Calculations on cubic In2O3 (space group Ia-3) in which Mo replaces 3.12% of the In atoms (9.5×10²⁰ cm⁻³) (periodic array of neutral dopants, site beside 6 O, at the undoped r2SCAN lattice, site symmetry -3, no spin-orbit coupling) with TASK on r2SCAN geometries (remark: not checked against measurements; another form is close in energy, and other methods may prefer it) yield a minority-channel Mo d-level centroid in the conduction band, E − E_VBM of 6.23 eV, a bottom of the minority-spin Mo d level in the conduction band above the valence band edge of 5.98 eV, a highest energy of the minority-spin Mo d-like states in the conduction band above the top of the valence band of 6.57 eV, an occupied fraction of the Mo d-derived minority-spin level inside the conduction band of 0.0 % and a minority-spin Mo d conduction-band level weight on Mo of 54 %.